Computed values

When Rb4HCl3 [P4/mmm] ((100)-plane biaxial strain: -1.5%) is calculated with DFT-PBEsol, the theoretical direct band gap is 3.458 eV.
When MoZrN2 [P-6m2] (uniaxially strained by -1% along [1-100]) is calculated with PET-OMAD-S (machine-learned potential), the energy relative to the unstrained structure is 1.012 meV atom⁻¹ and the applied uniaxial stress (σ > 0 for tension) is -2.998 GPa.
When NbVN2 [P-6m2] ((11-20)-plane biaxial strain: +3%) is calculated with PET-OMat-S (machine-learned potential), the atomic volume is 10.2 Å3/atom.
When Mo3FeN4 [P2/m] (-3% uniaxial strain along [010]) is calculated with RPBE, the near-Fermi-level density of states (DOS, window half-width ≈ 0.2 eV) is 0.563 states/eV per atom, the spin polarisation in the vicinity of the Fermi level is -6.80 % and the maximum site-projected spin moment is 2.839 μB.
We ran DFT-PBE on ZnMgSe2 [P3m1] ((0001)-plane biaxial strain: +2.4%) and found that its energy relative to the unstrained structure is 7.809 meV atom⁻¹ and its direction-averaged in-plane stress σ_ip (positive for tension) is 2.074 GPa.
We ran hybrid DFT (HSE06) on cubic PbTiO3 [Pm-3m] and found that its theoretical energy band gap is 2.75 eV.
When In2SeS [P-3m1] is calculated with PBE+D3(BJ), the length of lattice vector a is 3.945 angstrom, the lattice constant c is 16.39 angstrom, the density ρ is 5.120 g/cm³, the ⟨d_NN⟩ is 2.592 angstrom, the shortest S–neighbor distance in the first coordination shell is 2.546 angstrom and the maximum distance from S to its first-shell neighbors is 2.546 angstrom.
When Mo2CrVN4 [P-3m1] ((0001)-plane biaxial strain: -3.6%) is calculated with SevenNet-0 (machine-learned potential), the energy relative to the unstrained structure is 64.08 meV atom⁻¹ and the direction-averaged in-plane stress σ_ip (positive for tension) is -32.63 GPa.
We ran DFT-PBE on Ni2Pt2Co3 [I4/mmm] and found that its near-Fermi-level density of states (DOS, window half-width ≈ 0.2 eV) is 1.293 states/eV per atom, its spin polarisation in the vicinity of the Fermi level is -69.99 % and its maximum site-projected spin moment is 1.794 μB.
We ran DFT-PBE on Co2RuSi6 [P-3m1] (remark: doubtful: it includes the strain energy of another functional's geometry) and found that its E_f is -0.38 eV per atom.
When GeO2 [C2/c] (+1.6% biaxial strain in the (001) plane) is calculated with PBE0@PBE, the theoretical direct band gap is 5.942 eV. In the lab, unstrained GeO2 (rutile, P42/mnm) shows a band gap of 4.68 eV.
When AuGaO2 [P4/mmm] is calculated with DFT (r2SCAN) (remark: doubtful: the average over energy may be far from the value at the Fermi level itself, and can even change the other way), the near-Fermi-level density of states (DOS, window half-width ≈ 0.2 eV) is 0.477 states/eV per atom.
We ran DFT-PBEsol on ScY2Ba4SbSe10 [Cm] and found that its theoretical direct band gap is 1.149 eV.
When WSeTe [P63mc] is calculated with PBE+D3(BJ), the theoretical energy band gap is 0.69 eV.
We ran rev-vdW-DF2 on AlBNAs [R3m] (1 GPa) and found that its atomic volume is 12.7 Å3/atom.
When SnGe2N4 [Pm] (uniaxially strained by -0.75% along [100]) is calculated with MACE-MPA-0 (machine-learned potential), the atomic volume is 14.0 Å3/atom.